Calculations on SrFe2F6 [P-31m] with PET-OMat-S (machine-learned potential) (remark: doubtful: it relaxed to a cell whose proportions differ from the given one's by over 8%) yield a wavenumber of the lowest-lying optical phonon at the Brillouin zone centre (negative if imaginary) of 99.55 cm^-1.
With EAM (force field), we obtain for Fe2PdPt [No. 123] (+1.6% biaxial strain in the (001) plane) a wavenumber of the lowest-lying optical phonon at the Brillouin zone centre (negative if imaginary) of 115.9 cm^-1.